We ran GGA-PBEsol on W3VGeSi7 (space group Cm) and found that its formation energy is -0.4 eV per atom.